| crystal | symmetry | case | method | remark | result |
|---|---|---|---|---|---|
| tetragonal SrTiO3 | I4/mcm | Mn on Ti's site, charge -2, spin 5/2, about Ci symmetry, nucleus: Ti with 6 O at 1.81 to 2.03 Å, 3.88 Å from the atom with the most spin, mean of 4 alike | r²SCAN on HSE06 geometries | not checked against measurements; some of the distortion may be the host's own | quadrupole coupling constant eQV_zz/h for titanium-47 -23.5 MHz |
| zinc-blende indium phosphide | F-43m, #216 | O_P–O_P center, charge 0, C2v symmetry, atom: one of the defect's two O, with 3 In as neighbours | r2SCAN | - | highest local vibrational mode (LVM) frequency with only this atom allowed to move 384 cm^-1; ν̃_E (intermediate-stiffness axis, all other atoms fixed) 353 cm^-1; Einstein wavenumber along the softest principal axis (all other atoms fixed) 181 cm^-1 |
| clean (110) surface of molybdenum | - | band of the symmetric Mo-C stretch of C bonded to three Mo, O and W (mixed with the symmetric Mo-O stretch of O bonded to C and three Mo; the lower in wavenumber of 2 such; one mode per cell) at the reacting site after the step W(CO)6 → W(CO)5* + CO*, 1.1 nm² cell | PBEsol | not checked against measurements; the product may have lower forms | out-of-plane IR intensity per cell 0.0 km/mol |
| gaseous LaH(NHMe)2 | - | name: hydridobis(methylamido)lanthanum | G0W0@ωB97X-D3(BJ)//ωB97X-D3(BJ) | not checked against measurements | EB of occupied level 7 (numbered from the HOMO, degenerate levels grouped) 15.1 eV; EB of occupied level 8 (numbered from the HOMO, degenerate levels grouped) 15.7 eV; EB of occupied level 9 (numbered from the HOMO, degenerate levels grouped) 20.9 eV; EB of occupied level 10 (numbered from the HOMO, degenerate levels grouped) 24.1 eV; EB of occupied level 11 (numbered from the HOMO, degenerate levels grouped) 24.7 eV; EB of occupied level 12 (numbered from the HOMO, degenerate levels grouped) 25.2 eV |
| H interstitial in amorphous In-Al-Zn-O (In:Al:Zn = 3:1:2) | - | mean over sites | r2SCAN | a learned potential made the glass; not checked against measurements; the RPA puts such levels lower in energy; some of its traps are shallow in r2SCAN, and may ionise in a larger cell | transition level ε(-/+) measured down from the CBM -0.79 eV; trap depth below EC of the (+1/-1) level, after any downhill migration hop in each charge state -0.80 eV |
| GaN(10-10), with one NH2 on each top Ga and one H on each top N | - | Ga atom (in CH5GaN; bonded to N and C, and to 2 N of the surface) of the adsorbed product of the step N-GaMe2* + NH3 → N-GaMe(NH2)* + CH4 (earlier: GaMe3 binds at N-H and loses Me as CH4), coverage 1.01 per nm² | HSE06 ΔSCF on r²SCAN+rVV10 geometries | its lab check passed, but had no case like this; the product may have lower forms | ΔBE(Ga 2p3/2) vs. the substrate peak 0.05 eV |
| the gas-phase protolysis NiCl2 + CH3C(O)OH → Ni(CH3C(O)O)Cl + HCl | - | - | ωB97X-D3(BJ) | - | d(Ni–O) of the new bond in the first product 1.98 angstrom; Mayer bond index for the Ni-O bond formed in the first product 1.08; Hirshfeld partial charge on the Ni atom of the first product 0.46 e; H-Cl bond length in the second product (bond formed by the reaction) 1.28 angstrom; Mayer bond order of the new H-Cl bond in the second product 0.99 |
| additional potassium atom in the amorphous Ru50Ti50 matrix | - | relaxed from the largest voids, mean over sites | r2SCAN | a learned potential made the glass | Bader charge of K at rest 0.50 e; volume enclosed by the zero-flux surfaces around K at its equilibrium site 14.8 Å3; μ(K) at the equilibrium site 0 μ_B; d_min(K–X) at rest, X = any neighbouring atom 2.64 angstrom |
| As• site back-bonded to two Ga and one As, near the interface of Al2O3 grown on As-terminated GaAs(001) | - | 1.6 Å into the GaAs from interface 2, the lower As-terminated (001) face of GaAs against Al2O3, total charge 0, reaction: among the atoms of As-H + HF, a step that breaks As-H, As-H, Ga-As and Al-F and forms As-As, As-H, Ga-H, Al-F, O-Al and Al-F | r²SCAN+rVV10 | one path at one site in one model; an end point may not be fully relaxed; the path dips below its start; not checked against measurements | initial state (IS) energy with the noninteracting neutral passivated defect and HF gas molecule as the reference -1.93 eV |
| indium gallium oxide (amorphous, 1 In per 1 Ga) | - | O atom (bonded to 3 In; 3.36 Å from the defect) at interstitial H (charge +1; as a hydroxyl; nearest metals Ga at 2.4 Å, Ga at 2.7 Å, In at 2.8 Å, In at 2.8 Å and In at 2.8 Å) | LAK on r²SCAN geometries | such values missed their lab check; a learned potential made the glass | ¹⁷O quadrupole coupling C_Q (eQV_zz/h) 4.68 MHz |
| indium zinc oxide (amorphous, 5 In per 1 Zn) | - | O atom (bonded to 4 In; 3.31 Å from the defect) at an O vacancy holding one H (charge +1; as H on metal; the missing O was bonded to 3 In; nearest metals In at 1.9 Å, In at 2.0 Å, In at 2.1 Å, In at 3.6 Å and In at 3.7 Å) | r2SCAN | such values missed their lab check; a learned potential made the glass | ¹⁷O quadrupole coupling C_Q (eQV_zz/h) -2.59 MHz; ηQ 0.54 |
| MnP-type NiSi (101) twin boundary with Mn in place of Si | - | 0.99 solute atoms per nm² | LDA | a lower structure may exist | magnetic moment of the Mn impurity 3.49 μ_B |
| NaCl-type GaN with 12.5% Be and 12.5% Hf substitution on the cation sublattice | - | stress-free, one quasi-random Ga36Be6Hf6N48 cell | LDA | not checked against measurements | cell parameter a 4.230 angstrom |
| reaction Ru(Me-amd)2(CO)2* → Ru(Me-amd)2(CO)* + CO* on Ru(10-15) precovered with 11.8 H per nm² | - | 1.69 nm² cell, Me-amd: N,N'-dimethylacetamidinate | optB88-vdW//rev-vdW-DF2 | the same calculation in rev-vdW-DF2 missed its lab check on clean surfaces' barriers; DFT didn't follow the whole path | change in apparent activation energy relative to the clean surface, both measured from the gas phase 1.64 eV |
| silicon-rich hydrogenated amorphous silicon nitride (SiN:H) with 13% H (modelled as Si52N56H16) | - | reaction Si-N + HBr → Si-Br + H-N of one molecule with one Si-N bond, at one 1.75 Å bond picked as typical, with the attacked Si bonded to 1 H and 3 N, and the leaving N to 3 Si at angles of 108° and 133° to the bond | transition-state theory on r²SCAN+rVV10 | not checked against measurements; the glass is a bond-switching model; the highest of 2 saddles; no tunnelling or back reaction | log10 prefactor (s⁻¹, incl. ZPE term, 25 °C) 14.2; log10 of the first-order rate constant in s⁻¹ at 400 °C for a molecule adjacent to the bond 9.8; base-10 logarithm of the per-bond reaction rate in s⁻¹ under equilibrium with the gas phase (p = 1 bar, T = 400 °C) -12.1; log10 prefactor (s⁻¹, incl. ZPE term, 400 °C) 13.5; log10 of the first-order rate constant in s⁻¹ at 900 °C for a molecule adjacent to the bond 11.2; base-10 logarithm of the per-bond reaction rate in s⁻¹ under equilibrium with the gas phase (p = 1 bar, T = 900 °C) -4.7 |
| La on Ta's site in amorphous Ta39Al14N47 | - | mean over sites | PBEsol on r²SCAN geometries | not checked against measurements; a learned potential made the glass; only 2 sites gave a value; sites were chosen for an easy hop of the host's atom | vacancy binding energy, Eb, with a neighbouring Ta vacancy (positive if attractive) 0.51 eV; Ea(vacancy hop) − Ea(Ta self-hop), from barrier difference minus vacancy binding -0.89 eV |
| tetragonal (P42/nmc) ZrO2 with Tm on 6.25% of the cation sites and compensating vacancies on 1.56% of the O sites | - | stress-free, one quasi-random Zr30Tm2O63 cell | r²SCAN+rVV10 | - | crystallographic density 6.299 g/cm3; effective phonon frequency of the polar modes 227 cm^-1 |
| SiHF3 adsorbed on the Rh(100) surface | - | - | detailed balance with unit sticking on optB88-vdW//rev-vdW-DF2 | the same calculation in rev-vdW-DF2 missed its lab check on binding energies; some starts fell apart, so it may be short-lived | log10 of the desorption rate constant in s⁻¹ at 200 °C 12.4; log10 of the desorption rate constant in s⁻¹ at 300 °C 12.8; log10 of the desorption rate constant in s⁻¹ at 400 °C 13.0 |
| a free-standing (111) film of 5 cation layers cut from rhombohedral (R3) HfO2 | - | indexed on a 5.1 × 5.1 × 5.1 Å cell, with 1 HF taken up on each face per 44 Å² cell, faces named by its polarization as cut | r²SCAN+rVV10 | not checked against measurements; the film left that phase as it relaxed, and what it became depends on the search | d_avg(OH–cation) for 2-fold coordination at the positive polar surface 2.22 angstrom; average net Bader charge of 2-fold cation-coordinated OH at the positive polar surface -0.69 e |
| clean (0001) surface of cobalt | - | I atom (bonded to 3 Co of the surface) of reacted HI (split into I (on Co) and H (on Co)), coverage 1.19 per nm² | r²SCAN on r²SCAN+rVV10 geometries | other products may be lower | ground-state QTAIM charge of I -0.29 e; final-state Bader charge of I, including the core-hole charge 0.03 e; screening electrons gained by the adsorbate with the core hole (Bader count, which overstates charge transfer) 0.68 |
| gallium zinc oxide (amorphous, 5 Ga per 1 Zn) | - | O atom (neighbours Ga at 1.80 Å (which has 4 O), Ga at 1.85 Å (5 O), Ga at 1.88 Å (5 O)), defect-free, quenched sample 4, 1 eV broadening, energy scale calibrated to ZnO's measured peak | r²SCAN with half a core hole | not checked against measurements; a learned potential made the glass | maximum cross-section σ_max of the 1st of 4 O K-edge absorption peaks 0.73 Mb; O K-edge XAS intensity at the top of peak 2 of 4 (as a cross section) 1.14 Mb; absolute height of the 3rd of 4 oxygen K-edge absorption peaks 0.95 Mb; O K-edge absorption cross section at the 4th of 4 peaks 0.52 Mb |
| GeO2 in non-crystalline form | - | one H2 molecule | transition-state theory on r²SCAN on r²SCAN+rVV10 geometries | not checked against measurements; a learned potential made the glass; uncertain by an order of magnitude or more; a real film may be far more permeable; in some cells one of the path's saddles is unconfirmed, so the barrier may be too low, or the top is approximate, as no saddle converged | log10 of the permeation coefficient in mol/(m·s·Pa) (low-pressure limit, 25 °C, median of 5 cells) -19.9; log10 of the permeation coefficient in mol/(m·s·Pa) (low-pressure limit, 200 °C, median of 5 cells) -17.4; log10 of the permeation coefficient in mol/(m·s·Pa) (low-pressure limit, 400 °C, median of 5 cells) -16.1 |
| gaseous TiCl3(Me-amd) | - | name: trichloro(N,N'-dimethylacetamidinato)titanium | binary-encounter-Bethe (BEB) theory on Hartree-Fock orbitals with an ωB97M-V threshold | not checked against measurements | peak value of the total electron ionisation cross-section Q_ion 25.2 Å²; electron energy at the ionization cross section maximum 76 eV |
| Cl interstitial in amorphous In-Ga-Zn-O (In:Ga:Zn = 1:3:6) | - | mean over sites | r²SCAN + transition-state theory | a learned potential made the glass; not checked against measurements; a lower hop is often missed; one hop doesn't show how mobile it is | log10(rate/s⁻¹) of the lowest-barrier Cl hop to a new site, q = -1, T = 100 °C -5.4; log10(rate/s⁻¹) of the lowest-barrier Cl hop to a new site, q = -1, T = 250 °C -0.1; log10(rate/s⁻¹) of the lowest-barrier Cl hop to a new site, q = -1, T = 400 °C 2.8 |